DFT-PBE gives tetragonal YOCl (space group P4/nmm) (+2.25% shear strain between [001] and [100]) a mean nearest-neighbour distance of 2.517 angstrom, a minimum distance from O to its nearest neighbors of 2.249 angstrom and a distance from oxygen to the furthest atom in its first coordination sphere of 2.252 angstrom.

DFT-PBEsol gives a 2D form of MnFeTe2 (uniaxial strain of -2% in the sheet plane, transverse to the shortest primitive vector) a mean nearest-neighbour distance of 2.541 angstrom, a thickness d from the bottommost to the topmost atom of 3.627 angstrom, a minimum distance from Fe to its nearest neighbors of 2.537 angstrom, a distance from iron to the furthest atom in its first coordination sphere of 2.559 angstrom and a resulting in-plane strain in the transverse direction of 1.749 %.

DFT-PBEsol gives rhombohedral Ti3NbCo8 (space group No. 160) (+3% biaxial strain in (11-20), no Poisson relaxation) a mean nearest-neighbour distance of 2.475 angstrom, a minimum distance from Nb to its nearest neighbors of 2.730 angstrom and a distance from niobium to the furthest atom in its first coordination sphere of 2.968 angstrom.

DFT-PBEsol predicts that AlTaO4 (space group P-4m2) (on the lattice of ScTaO4) has a mean nearest-neighbour distance of 1.943 angstrom and an average Al-site bond length (4 nearest neighbors) of 1.949 angstrom.

DFT-PBE predicts that Al2PAs (space group P-4m2) (+3% shear strain between [100] and [001]) has a mean nearest-neighbour distance of 2.407 angstrom, a minimum distance from As to its nearest neighbors of 2.447 angstrom and a distance from arsenic to the furthest atom in its first coordination sphere of 2.478 angstrom.

DFT-PBEsol predicts that a sheet of TiReS2Se2 has a mean nearest-neighbour distance of 2.411 angstrom, a thickness d from the bottommost to the topmost atom of 3.196 angstrom, a cell parameter a of 3.223 angstrom, a lattice parameter b of 5.671 angstrom and an average Ti-site bond length (6 nearest neighbors) of 2.467 angstrom.

DFT-PBEsol gives rhombohedral ordered BiTe0.25Se0.75 (space group No. 166) (+2% biaxial strain in (0001), no Poisson relaxation) a mean nearest-neighbour distance of 3.095 angstrom, a minimum distance from Te to its nearest neighbors of 3.234 angstrom and a distance from tellurium to the furthest atom in its first coordination sphere of 3.234 angstrom.

DFT-PBE predicts that tetragonal Co3Fe (space group No. 123) (in the Pt3Fe lattice) has a mean nearest-neighbour distance of 2.737 angstrom and an average Co-site bond length (12 nearest neighbors) of 2.763 angstrom.

DFT-PBEsol gives orthorhombic TiW (space group No. 65) (+2% biaxial strain in (001), no Poisson relaxation) a mean nearest-neighbour distance of 2.724 angstrom, a minimum distance from Ti to its nearest neighbors of 2.724 angstrom and a distance from titanium to the furthest atom in its first coordination sphere of 2.807 angstrom.

DFT (LDA) predicts that monoclinic CeYCo4Si4 (space group No. 12) (+2% biaxial strain in (001), no Poisson relaxation) has a mean nearest-neighbour distance of 2.401 angstrom, a minimum distance from Si to its nearest neighbors of 2.241 angstrom and a distance from silicon to the furthest atom in its first coordination sphere of 2.568 angstrom.

rev-vdW-DF2 gives monoclinic ordered W0.25Mo0.75O3 (space group No. 6) (+1.5% biaxial strain in (001), no Poisson relaxation) a mean nearest-neighbour distance of 1.782 angstrom, a minimum distance from W to its nearest neighbors of 1.712 angstrom and a distance from tungsten to the furthest atom in its first coordination sphere of 2.132 angstrom.

DFT-PBEsol predicts that 1T-PdTe2 (+2% axial strain along [1-100] at fixed cross-section) has a mean nearest-neighbour distance of 2.705 angstrom, a minimum distance from Pd to its nearest neighbors of 2.705 angstrom and a distance from palladium to the furthest atom in its first coordination sphere of 2.711 angstrom.

DFT (r2SCAN) predicts that rhombohedral In4AlNP4 (space group No. 160) (in the Ga4AlNP4 lattice) has a mean nearest-neighbour distance of 2.253 angstrom and an average first-shell bond length around the In site of 2.318 angstrom.

DFT-PBEsol predicts that a 2D form of CdBiSbTe4 (in the MnBiSbTe4 lattice) has a mean nearest-neighbour distance of 2.974 angstrom, a thickness d from the bottommost to the topmost atom of 10.94 angstrom and an average Cd-site bond length (6 nearest neighbors) of 2.963 angstrom.

DFT-PBE predicts that a 2D form of GaSe (uniaxial strain of -3% in the sheet plane, transverse to the shortest primitive vector) has a mean nearest-neighbour distance of 2.467 angstrom, a thickness d from the bottommost to the topmost atom of 4.847 angstrom, a minimum distance from Se to its nearest neighbors of 2.468 angstrom, a distance from selenium to the furthest atom in its first coordination sphere of 2.490 angstrom and a resulting in-plane strain in the transverse direction of 0.794 %.

DFT (r2SCAN) gives tetragonal TiNb3CN3 (space group No. 123) (+2% biaxial strain in (001), no Poisson relaxation) a mean nearest-neighbour distance of 2.197 angstrom, a minimum distance from Nb to its nearest neighbors of 2.197 angstrom and a distance from niobium to the furthest atom in its first coordination sphere of 2.240 angstrom.